First-principles data

Task: estimate the GGA-PBE result for IrCo₂ (P3̄m1).
Answer: compression modulus 237 GPa